DFT results

## tetragonal ZrSiO$_{4}$ [I4$_{1}$/amd], Mo$_{Si}$ center
HSE06 results
nearest-neighbor Mo-O distance (charge state -1): 1.91 angstrom
Mo dopant offset from the lattice site at q = -1: 0.00 angstrom
nearest-neighbor Mo-O distance (charge state -3): 1.98 angstrom
Mo dopant offset from the lattice site at q = -3: 0.67 angstrom
nearest-neighbor Mo-O distance (charge state -4): 1.99 angstrom
Mo dopant offset from the lattice site at q = -4: 0.75 angstrom